Calculations on Cs2MgS2O6 (space group No. 166) with MACE-MPA-0+D3(BJ) (machine-learned potential) (remark: without LO-TO splitting) yield a highest optical phonon frequency at Γ of 854 cm⁻¹.
With rev-vdW-DF2, we obtain for WSeTe (space group No. 187) ((0001) biaxial strain, ε = +0.5%) (remark: without LO-TO splitting) a highest optical phonon frequency at Γ of 285 cm⁻¹.